{"formula": "PbPt4Te3", "sg": "Pm", "case": "(001) surface plane", "xc": "learned potential, on a structure that it relaxed and DFT didn't", "ΔE_H* (MLFF energy and relaxation, not DFT-relaxed) [eV]": 0.22}